DFT results

We ran LDA on wurtzite-structure Al$_{0.67}$Sc$_{0.33}$N with 4.17% of its cation sites occupied by In (fully relaxed, single Al$_{30}$Sc$_{16}$In$_{2}$N$_{48}$ SQS) (remark: not checked against measurements) and found that its a-axis lattice parameter is 3.260 Å and its c-axis lattice parameter is 4.958 Å.
When N replacing O (NO) in zircon-type ZrSiO$_{4}$ (charge -1, atom: O with 1 Si at 1.64 Å and 2 Zr at 2.08 to 2.32 Å, 2.5 Å from the defect) is calculated with r²SCAN, the ground-state Bader charge of O is -1.48 e and the defect-induced change in the Bader charge on oxygen is 0.00 e.
We ran r²SCAN+rVV10 on the reaction BH3(g) + H* → BH2* + H2(g) (exchange with a surface group; the two bonds swap partners) at a surface Si atom at a step's edge on H/Si(001)-(2×1) with unrebonded SB-type steps (4.73 nm² surface cell) and found that its ZPE contribution to the adsorption energy of the precursor state before reaction is 0.14 eV and its zero-point energy correction to the reaction energy from the separated reactants to the separated products is -0.09 eV.
When the second intermediate in the aqueous cleavage of the Si-N bond of Si(NH2)2F-NHSiH3 (a cluster model of silicon nitride) by acetic acid (3 further explicit waters, etchant at 1 mol/L, associative path; at this point: adduct) is calculated with ωB97M-V/SMD//B3LYP-D4, the Si–N(leaving group) Wiberg bond index is 0.77, the intrinsic atomic orbital partial charge on the central silicon atom is 1.80 e, the IAO charge on the leaving N is -1.18 e and the Wiberg bond index of the newly formed Si–O bond is 0.66.
We ran RPBE//rev-vdW-DF2 on the reaction Ru(CH3)Cp(CO)2* + O* → Ru(CH3)(CO)2* + cyclo[CH(O)CHCHCHCH]* on Ru(0001) (remark: this method puts whole depositions too far uphill) and found that its reaction energy at infinite separation of the adsorbed species is 0.57 eV.
When an O atom (bonded to C, and to Ge of the surface; accepting an H bond from O) of intact adsorbed acetylacetone (enol) on bare Ge(100), with buckled dimers (p(2×2)) (coverage 0.78 per nm²) is calculated with r²SCAN ΔSCF on r²SCAN+rVV10 geometries, the E$_{B}$(O 1s) (adsorbate-free surface E$_{vac}$ = 0, calibrated to one experimental line) is 536.00 eV.
We ran HSE on a vacancy of O next to interstitial H in wurtzite ZnO (space group P63mc) (net spin 0 μB at charge +3 and 1 μB at charge +2, in a metastable form at charge +3) (remark: one charge is never the lowest (negative U); the pair isn't bound at some charges) and found that its mass-weighted displacement ΔQ between charge states +3 and +2 is 7.03 amu^½ Å and its maximum atomic displacement between charge states +3 and +2 is 0.64 Å.
We ran r²SCAN on a free-standing 0.74 nm thick (111) film of NiAl (space group Pm-3m) (9 atomic layers, both faces Al-terminated, with 7.1 N atoms/nm² adsorbed in an ordered layer on the top face) and found that its DOS at E$_{F}$ per conductor atom is 0.765 states/(eV atom).
When 1,3-dimethylimidazol-2-ylidene adsorbed on 4H-SiC(0001), with one OH on each top Si atom (coverage 1.02 per nm², reacted: C5H9N2 (with H from the surface, unbound)) is calculated with ωB97M-V//r²SCAN+rVV10 (remark: not checked against measurements; an idealized termination; other products may be lower), the reactive adsorption energy E$_{ads}$ vs. gas-phase adsorbate (more negative = stronger binding) is -0.89 eV.
When gaseous MoCl(CO)2 (name: dicarbonylchloromolybdenum) is calculated with ωB97M-V//ωB97X-D3(BJ) (remark: a ground state's spin is unsure), the Mo 4d AO contribution to the ionized MO (vertical ionization) is 52 %, the O 2p AO contribution to the ionized MO (vertical ionization) is 18 %, the C 2p AO contribution to the ionized MO (vertical ionization) is 15 %, the Cl 3p AO contribution to the ionized MO (vertical ionization) is 6 %, the Mo 5s AO contribution to the ionized MO (vertical ionization) is 5 % and the rms radius of the hole orbital for vertical ionization is 1.9 Å.
We ran HSE on ZrO$_{2}$:Te (Pca2₁, Te on 3.12% of cation sites) (fully relaxed, single Zr$_{31}$TeO$_{64}$ SQS) and found that its direction-averaged clamped-strain static permittivity is 25.2, its static dielectric tensor component ε$_{11}$ at fixed strain, with 1 along the long axis a is 22.1, its ε$_{22}$^S (static) is 27.3 and its static k value along the polar c axis at fixed strain is 26.3.
When GaCl$_{3}$ adsorbed at the bare (010) face of β-Ga$_{2}$O$_{3}$ (coverage 0.73 per nm², reacted: split into GaCl2 (on Ga and O) and Cl (on Ga), 1 Ga-Cl bond opened) is calculated with r²SCAN+rVV10 (remark: not checked against measurements; counts from the monomer, though the vapour can be largely dimers; the surface is metastable, as it has a lower form; other products may be lower), the reactive adsorption energy E$_{ads}$ vs. gas-phase adsorbate (more negative = stronger binding) is -3.92 eV.
We ran RPBE on Al on the Si site at the (103)[010] symmetric tilt grain boundary in C11b WSi$_{2}$ (area per solute atom of 1.00 nm²) (remark: not checked against measurements) and found that its Rice-Wang change in cleavage work per impurity atom (negative when embrittling), impurity at its minimum-energy site on either cleaved surface is 0.38 eV.
When hydrogen interstitial (H_i) in a-In-Ga-Zn-O with In:Ga:Zn = 5:1:3 is calculated with HSE06 (relaxed in HSE06) + transition-state theory with r²SCAN prefactors (remark: a learned potential made the glass; the activation energy is too high, to judge by measurements), the SD over samples of the activation energy for defect diffusion (charge +1, 100–400 °C) is 0.21 eV.
When RuCpEt(CO)2 adsorbed on Si0.5Ge0.5(100)-(2×1), with one H on each dimer atom (coverage 0.82 per nm², intact) is calculated with rev-vdW-DF2//r²SCAN+rVV10 (remark: not checked against measurements; one random arrangement of the alloy), the ΔE$_{ads}$ (negative means binding) is -0.49 eV.
When the unimolecular gas-phase decomposition of Ga(CF$_{3}$) to Ga + CF$_{3}$ is calculated with ωB97M-V//ωB97X-D3(BJ) (remark: not checked against measurements), the 0 K bond dissociation energy is 2.84 eV.